RuNiGe2 (P21)
functional: PBE
lattice parameter a: 4.756 Å
b: 4.831 Å
unit-cell parameter c: 4.812 Å
ρ$_{calc}$: 9.162 g cm⁻³
average nearest-neighbor distance: 2.448 Å
lattice parameter β (conventional cell): 90.13 degrees

Ag2Se (Cmce)
functional: rev-vdW-DF2
DOS near E$_{F}$ (about ±0.2 eV): 0.072 states/eV per atom

Sr$_{6}$CN$_{2}$Te (P4/mmm, #123)
functional: PET-OMAD-S (machine-learned potential)
lowest optical phonon frequency at Γ (imaginary shown as negative): -154.1 cm-1

RuZrTiN3 (P3m1)
functional: PET-OMat-S (machine-learned potential)
polycrystalline shear modulus in the Voigt-Reuss-Hill approximation: 108.3 GPa
VRH Young's modulus: 284.1 GPa
C11: 455.0 GPa
C12: 168.2 GPa
C13: 204.3 GPa
C33: 263.8 GPa